Computed values

Formula  Space group  Case  Method  Remark  Result
tetragonal (P42/nmc) phase of HfO2 doped with Sc on 12.5% of cation sites, with 3.12% of the O sites vacant for charge compensation  -  in-plane lattice fixed to the polar phase's (111) plane at +2% biaxial strain, most stable orientation of this phase, one Hf28Sc4O62 special quasirandom structure  PBEsol  the same calculation in r2SCAN+rVV10 missed its lab check; the tetragonal cell is distorted, and is tetragonal only on average  total energy relative to the ferroelectric orthorhombic (Pca2_1) film -8.3 meV per formula unit
amorphous indium gallium zinc oxide with an atomic ratio of In:Ga:Zn = 3:2:1  -  O atom (bonded to 2 Ga and 1 Zn; 2.29 Å from the defect) at interstitial H (charge -1; as H on metal; nearest metals Ga at 1.6 Å, Zn at 1.8 Å, Ga at 2.9 Å, Ga at 3.2 Å and In at 3.4 Å)  HSE06 on r²SCAN geometries  such values missed their lab check; a learned potential made the glass; usually not the lowest form at this charge  C_Q(¹⁷O) 5.32 MHz
step from cyclo[C(O)CCHCHCHCH]* and O* (initial state) to cyclo[C(O)CCCHCHCH]* and OH* (final state) on the Ir(100) facet  -  -  harmonic transition-state theory on RPBE//rev-vdW-DF2  the barrier may be too low, as DFT didn't follow the whole path  log₁₀(k1/s⁻¹), forward step, per site with θ = 1 for each adsorbed reactant, T = 200 °C 2.6; log₁₀(k1/s⁻¹), forward step, per site with θ = 1 for each adsorbed reactant, T = 300 °C 4.4; log₁₀(k1/s⁻¹), forward step, per site with θ = 1 for each adsorbed reactant, T = 400 °C 5.6; log10(k_rev/s⁻¹) at 300 °C, per site at unit coverages 1.9
MoBr3 adsorbed on Si-terminated Mo5Si3(110)  -  -  rev-vdW-DF2  this method missed its lab check on binding energies  harmonic Gibbs free energy of adsorption at 10 Pa and 200 °C -3.77 eV; harmonic Gibbs free energy of adsorption at 10 Pa and 300 °C -3.47 eV; harmonic Gibbs free energy of adsorption at 10 Pa and 400 °C -3.17 eV
ZrSSe (S-Zr-Se from the top) on HfSe2 halfway between AbC AcB and AbC BaC stacking  -  anion positions in capital letters, lowest plane first, strained to remove the lattice mismatch  optB86b-vdW  not checked against measurements; sensitive to the choice of valence shells  total energy relative to the AbC AcB stacking 13.25 meV per unit cell; vertical distance between the nearest atomic planes of adjacent layers 3.185 Å
atomic N adlayer on the Si-terminated NbSi2(10-12) surface  -  9.8 at./nm² of N  BEEF-vdW on rescaled rev-vdW-DF2 geometries  the same calculation in rev-vdW-DF2 missed its lab check on pure metals; the layer reconstructs the surface, and other reconstructions may be lower  layer adsorption energy per N atom, referenced to NH3(g) minus 3/2 H2(g), exothermic negative 0.13 eV
N2H4* → NH2NH* + H* on Rh(211) precovered with 5.6 Cl/nm²  -  in-plane cell area 1.07 nm²  harmonic transition-state theory on optB88-vdW//rev-vdW-DF2  the same calculation in rev-vdW-DF2 missed its lab check on clean surfaces' barriers; the layer rearranges into a higher form than its reference, and a lower one may exist  log10 of the forward rate constant in s⁻¹ at 200 °C 3.1; log10 of the forward rate constant in s⁻¹ at 300 °C 4.9; log10 of the forward rate constant in s⁻¹ at 400 °C 6.1; log10(k_rev/s⁻¹) at 300 °C, per site at unit coverages 6.2
amorphous InGaZnO4 of low density (5.53 g/cm³)  -  In atom (bonded to 5 O; 3.88 Å from the defect) at an O vacancy with one H 4.3 Å away (charge +1; as H on metal; the missing O was bonded to 3 Ga and 1 Zn; the metals nearest to the vacant site are Ga at 2.1 Å, Zn at 2.2 Å, Ga at 2.4 Å, Ga at 2.5 Å and Ga at 3.1 Å)  LAK on r²SCAN geometries  such values missed their lab check, which had only other elements; a learned potential made the glass; the structure isn't a minimum in HSE06  nuclear quadrupole interaction constant C_Q(¹¹⁵In) 67 MHz
Fe solute atom at a CSL interface of Cu(111) and Ru(0001)  -  Γ = 1/0.72 atoms/nm², 13:12 interface supercell, twisted by 16.1°, Ru lattice strained -2.7% and -2.7%  r2SCAN  not checked against measurements; an idealized interface, with no sites tried inside the Ru  segregation energy at the preferred site with respect to the substitutional position in bulk Cu (negative = exothermic) -0.45 eV
hydroxylated anatase TiO2 (001) facet with 4.7 singly coordinated OH groups per nm²  -  F atom (bonded to Mo, and to Ti of the surface; F-Mo 2.06 Å, F-surface Ti 2.03 Å) of intact adsorbed MoF6, coverage = 0.78/nm2  PBEsol ΔSCF on r²SCAN+rVV10 geometries  not checked against measurements; the real surface's full reconstruction is left out; at best metastable, as a reacted form is lower  ΔBE(F 1s) vs. F bonded to Mo in MoF6(g) -2.29 eV
cubic silicon carbide  F-43m, no. 216  tensile loading in the [211] direction, uniaxial stress state  r2SCAN  -  minimum eigenvalue of the acoustic tensor at 15% tensile strain 68.5 GPa
bare (100)-oriented copper surface  -  surface Cu atom (bonded to 8 Cu, and to 2 C and Co of the adsorbate; 0.1 Å above the adsorbate-free surface's top heavy atom) beside the adsorbed product of the step CoCp(CO)2 → Co(C5H5)(CO)* + CO*, coverage = 0.99/nm2  PBEsol ΔSCF on r²SCAN+rVV10 geometries  its lab check passed, but had no case like this; the product may have lower forms  BE(Cu 2p3/2) relative to the Fermi edge with single-line experimental calibration 932.73 eV; binding energy offset of the copper 2p3/2 photoemission peak from the substrate's own peak -0.08 eV